Computed values

Task: estimate the LDA result for InPS4 (space group I-4).
Answer: lattice constant a 5.516 Å, lattice constant c 8.909 Å, density 3.358 g/cm³ and mean distance to the nearest neighbour 2.115 Å
When it is measured, a = 5.59 Å (tetragonal) and the density is 3.177 g/cm³ (tetragonal, calculated from X-ray cell).

Task: estimate the PBE+D3(BJ) result for NbSnS2Se2 (space group P-6m2) (at 6 GPa).
Answer: lattice constant a 3.432 Å, lattice constant c 11.40 Å, density 6.193 g/cm³, mean distance to the nearest neighbour 2.572 Å and mean distance from the Sn site to its 6 nearest neighbours 2.567 Å

Task: estimate the PBE result for chalcopyrite CuInSe2 (space group I-42d).
Answer: lattice constant a 5.869 Å, lattice constant c 11.81 Å, density 5.492 g/cm³ and mean distance to the nearest neighbour 2.498 Å
In the lab, it shows a = 5.785, c = 11.56 Å (chalcopyrite, 298 K) and a density of 5.77 g/cm³ (chalcopyrite).

Task: estimate the PBE result for Ho2Co3GaSn4 (space group Cmc21).
Answer: lattice constant a 4.248 Å, lattice constant b 25.67 Å and lattice constant c 6.977 Å

Q: What does PBEsol give for In2NP (space group P-4m2)?
A: The lattice constant a is 3.847 Å, the lattice constant c is 5.412 Å, the density is 5.695 g/cm³ and the mean distance to the nearest neighbour is 2.294 Å.

Task: estimate the PBEsol result for GeTiO3 (space group Pm-3m).
Answer: lattice constant a 3.839 Å, density 4.946 g/cm³ and mean distance to the nearest neighbour 2.078 Å

Task: estimate the PBEsol result for Sr2ScTaO6 (space group Amm2).
Answer: lattice constant a 8.138 Å, lattice constant b 5.698 Å, lattice constant c 5.700 Å, density 6.246 g/cm³, mean distance to the nearest neighbour 2.120 Å and shortest distance from Ta to its first shell of neighbours 1.943 Å

Q: What does PBE give for ordered Cd0.25Zn0.75S0.25Te0.75 (space group Pm)?
A: The lattice constant a is 10.29 Å, the lattice constant b is 4.315 Å, the lattice constant c is 10.30 Å, the density is 5.262 g/cm³, the mean distance to the nearest neighbour is 2.564 Å and the β of the conventional cell is 93.11 °.